Within HSE06 hybrid DFT, Cu substituting for Zn adjacent to a Zn vacancy in wurtzite OZn (P6_3mc) (charge-state-specific ground-state geometry) (remark: not checked against measurements) is found to have a charge-state transition level (0/-) referenced to the VBM of 0.80 eV, a dε(0/-1)/dP, referenced to the VBM of -12 meV/GPa and a pressure coefficient of the depth of the (0/-1) charge transition level below the conduction band edge of 28 meV/GPa.